Calculated properties

LAK on r2SCAN geometries gives an O atom (bonded to 3 In and 1 Zn; 3.13 Å from the defect) at an O vacancy holding one H (charge -1; as H on metal; the missing O was bonded to 1 In, 1 Ga and 1 Zn; nearest metals In at 1.6 Å, Ga at 1.7 Å, Zn at 2.5 Å, Zn at 2.7 Å and Ga at 3.7 Å) in amorphous InGaZnO4 (remark: such values missed their lab check; a learned potential made the glass; metals trap two of the electrons, and in HSE06 such forms are almost never as stable as charge +1; the sign means little, as η is near 1) a ¹⁷O quadrupole coupling constant (C_Q) of 2.50 MHz.